Computed values

We ran ωB97M-V//ωB97X-D3(BJ) on gaseous Ru(allyl)2 (name: bis(allyl)ruthenium) (remark: a ground state's spin is unsure) and found that its ground-state spin multiplicity is 1. When gaseous Ir(iPr-amd)⁺ (cation of: (N,N'-diisopropylacetamidinato)iridium) is calculated with ωB97M-V//ωB97X-D3(BJ), the ground-state spin multiplicity is 2. When gaseous OsO3 is calculated with ωB97M-V//PBE0-D3(BJ), the ground-state spin multiplicity is 1. When gaseous TiMeF (name: fluoro(methyl)titanium) is calculated with ωB97M-V//ωB97X-D3(BJ), the ground-state spin multiplicity is 3. We ran ωB97M-V//ωB97X-D3(BJ) on gaseous IrCl (name: iridium monochloride) and found that its ground-state spin multiplicity is 3. We ran ωB97M-V//ωB97X-D3(BJ) on gaseous Co(NH2NH)(acac) (acac: acetylacetonate) (remark: a ground state's spin is unsure) and found that its ground-state spin multiplicity is 4. When gaseous RuH2(PF3)4 is calculated with ωB97M-V//PBE0-D3(BJ), the ground-state spin multiplicity is 1. When gaseous NiCl2(thf) (thf: tetrahydrofuran) is calculated with ωB97M-V//PBE0-D3(BJ), the ground-state spin multiplicity is 3. When gaseous Cu(acac)2 (acac: acetylacetonate) is calculated with ωB97M-V//PBE0-D3(BJ), the ground-state spin multiplicity is 2. When gaseous RhF5 is calculated with ωB97M-V//ωB97X-D3(BJ), the ground-state spin multiplicity is 3. When gaseous MoS2⁺ (cation of: molybdenum disulfide) is calculated with ωB97M-V//ωB97X-D3(BJ), the ground-state spin multiplicity is 2. We ran ωB97M-V//ωB97X-D3(BJ) on gaseous Fe(CO)4 and found that its ground-state spin multiplicity is 3.